{"compound": "Co1 Hf3 In1", "space_group": "P2_1/m", "method": "r²SCAN", "magnitude of CQ(In) [MHz]": 211, "position of the highest-frequency peak in the indium NQR spectrum [MHz]": 32.8}
{"compound": "BiMg2VO6", "space_group": "Pnma", "method": "r²SCAN", "magnitude of CQ(V) [MHz]": 1.15, "position of the highest-frequency peak in the vanadium NQR spectrum [MHz]": 0.235}
{"compound": "NaAlMo2O8", "space_group": "C2/c", "method": "r²SCAN", "magnitude of CQ(Al) [MHz]": 2.35, "position of the highest-frequency peak in the aluminum NQR spectrum [MHz]": 0.694, "principal EFG component Vzz at the Mo site [×10²¹ V/m²]": 4.99, "asymmetry parameter of the electric field gradient at Mo": 0.35, "magnitude of CQ(Mo) [MHz]": 2.65, "position of the highest-frequency peak in the molybdenum NQR spectrum [MHz]": 0.778}
{"compound": "Br1 Ce2 I1 O2", "space_group": "P4mm", "method": "r²SCAN+U", "magnitude of CQ(I) [MHz]": 26.4, "position of the highest-frequency peak in the iodine NQR spectrum [MHz]": 7.55, "principal EFG component Vzz at the Br site [×10²¹ V/m²]": -7.41, "asymmetry parameter of the electric field gradient at Br": 0.18, "magnitude of CQ(Br) [MHz]": 55.3, "position of the highest-frequency peak in the bromine NQR spectrum [MHz]": 27.8}
{"compound": "CaHI", "space_group": "P4/nmm", "method": "r²SCAN+rVV10", "magnitude of CQ(H) [MHz]": 0.0043, "position of the highest-frequency peak in the hydrogen NQR spectrum [MHz]": 0.0032, "principal EFG component Vzz at the I site [×10²¹ V/m²]": -1.36, "asymmetry parameter of the electric field gradient at I": 0.00, "magnitude of CQ(I) [MHz]": 22.6, "position of the highest-frequency peak in the iodine NQR spectrum [MHz]": 6.78}
{"compound": "Ru2 Sc8 Zn1", "space_group": "Imm2", "method": "r²SCAN", "magnitude of CQ(Zn) [MHz]": 8.61, "position of the highest-frequency peak in the zinc NQR spectrum [MHz]": 2.53}
{"compound": "Mg1 Ru4 Sn6", "space_group": "I-42m", "method": "r²SCAN", "magnitude of CQ(Ru) [MHz]": 89.5, "position of the highest-frequency peak in the ruthenium NQR spectrum [MHz]": 25.1}
{"compound": "HfMoGe", "space_group": "Pnma", "method": "r²SCAN", "magnitude of CQ(Mo) [MHz]": 3.53, "position of the highest-frequency peak in the molybdenum NQR spectrum [MHz]": 0.992, "principal EFG component Vzz at the Ge site [×10²¹ V/m²]": -3.65, "asymmetry parameter of the electric field gradient at Ge": 0.04, "magnitude of CQ(Ge) [MHz]": 17.3, "position of the highest-frequency peak in the germanium NQR spectrum [MHz]": 2.88}